Formula  System  Functional  Remark  Result
α-cristobalite SiO2(101) with 4.9 F per nm²  etch step (*O)2SiF2 + H(g) → (*O)SiHF2 + *O• (H• breaking the Si-O back bond, from the Si side; once the site has reacted with 1 HF), 1.63 nm² cell  HSE06-D3(BJ)//r2SCAN+rVV10  not checked against measurements  adsorption energy before reaction (negative if bound) -0.04 eV; reaction energy (from the separated reactants to the product, at the best site found) 1.74 eV
otherwise H-passivated Si(001)-2×1 surface with rebonded SB steps  reaction SiH3Cl(g) → SiH2Cl* + H* (dissociative adsorption) at two neighbouring rebonded atoms at a step's foot (bare Si and bare Si), 4.73 nm² slab cell  RPBE//r2SCAN+rVV10  not checked against measurements  adsorption energy before reaction (negative if bound) 0.10 eV; reaction energy (from the separated reactants to the product) -2.03 eV
clean Si0.5Ge0.5(001)-2×1, strained to the lattice of Si (−2.0%)  reaction SiH4(g) → SiH3* + H* (dissociative adsorption; SiH3 goes to the Si atom and H to the Ge atom) at the two atoms of one dimer (bare Si and bare Ge), 2.36 nm² cell  RPBE//r2SCAN+rVV10  not checked against measurements; one random arrangement of the alloy  adsorption energy before reaction (negative if bound) 0.23 eV; reaction energy (from the separated reactants to the product) -1.22 eV
otherwise H-passivated 4H-SiC(0001)  reaction B(CH3)3(g) → B(CH3)2* + CH3* (dissociative adsorption) at two neighbouring top atoms (bare Si and bare Si), 0.98 nm² slab cell  rev-vdW-DF2//r2SCAN+rVV10  not checked against measurements; its electronic state is in doubt  adsorption energy before reaction (negative if bound) -0.89 eV; reaction energy (from the separated reactants to the product) -2.58 eV
hydroxylated β-Ga2O3 substrate, (010) face, OH site density 5.8 nm^-2 (terminal) and 5.8 nm^-2 (bridging)  reaction O-H* + SnCl4 → O-SnCl3* + HCl (first ligand exchange), 1.37 nm² slab cell  ωB97M-V//r2SCAN+rVV10  not checked against measurements  adsorption energy before reaction (negative if bound) -1.81 eV; reaction energy (from the separated reactants to the separated products) -0.43 eV; reaction energy (from the separated reactants to the separated products, at the best site found) -1.34 eV; reaction energy (from the separated reactants to the adsorbed products, before desorption) -0.57 eV; desorption energy of the gaseous product 0.14 eV
β-Si3N4(0001) with surface group densities of 6.0 nm⁻² for NH2 and 6.0 nm⁻² for NH  etch step (*N)2(*NH)SiBr + H2O(g) → (*N)2SiBr(OH)···*NH2 (H2O adding across the Si-N back bond (to *NH)), periodic slab with a lateral area of 1.50 nm²  HSE06-D3(BJ)//r2SCAN+rVV10 with a ωB97M-V cluster correction  not checked against measurements  adsorption energy before reaction (negative if bound) -0.47 eV